Calculated properties

When the gas-phase dissociative ionization e⁻ + As(OH)2 → As(OH)⁺ + OH + 2 e⁻ is calculated with PBE0-D3(BJ)//ωB97X-D3(BJ) (remark: not checked against measurements), the 0 K thermochemical limit for the reaction is 11.94 eV.
When the gas-phase dissociative electron attachment e⁻ + AlH2(nPr) → AlH2⁻ + nPr is calculated with PBE0-D3(BJ)//ωB97X-D3(BJ) (remark: not checked against measurements), the 0 K thermochemical limit for the reaction is 2.11 eV.
When the gas-phase dissociative ionization e⁻ + AlMe3(OH2) → AlMe2(OH2)⁺ + CH3 + 2 e⁻ is calculated with r²SCAN-D4//ωB97X-D3(BJ) (remark: not checked against measurements), the 0 K thermochemical limit for the reaction is 8.45 eV.
When the gas-phase dissociative ionization e⁻ + SiCl3(OSiMe3) → SiCl3⁺ + OSiMe3 + 2 e⁻ is calculated with r²SCAN-D4//ωB97X-D3(BJ) (remark: not checked against measurements), the 0 K thermochemical limit for the reaction is 13.52 eV.
When the gas-phase dissociative ionization e⁻ + Sb(SiMe3)3 → Sb(SiMe3)2⁺ + SiMe3 + 2 e⁻ is calculated with PBE0-D3(BJ)//ωB97X-D3(BJ) (remark: not checked against measurements; a ground state's spin is unsure), the 0 K thermochemical limit for the reaction is 9.81 eV.
When the gas-phase ion-pair formation e⁻ + SiMe3F → SiMe3⁺ + F⁻ + e⁻ is calculated with CCSD(T)//ωB97X-D3(BJ) (remark: not checked against measurements), the 0 K thermochemical limit for the reaction is 9.81 eV.
We ran r²SCAN-D4//ωB97X-D3(BJ) on the reaction TaOCl<sub>2</sub>(g) + e⁻ → TaCl<sub>2</sub>⁺(g) + O(g) + 2e⁻ (remark: not checked against measurements) and found that its 0 K thermochemical limit for the reaction is 15.93 eV.
When the gas-phase dissociative electron attachment e⁻ + GaCl2(OMe) → GaCl2⁻ + OCH3 is calculated with B2GP-PLYP-D3(BJ)//ωB97X-D3(BJ) (remark: not checked against measurements), the 0 K thermochemical limit for the reaction is 0.67 eV.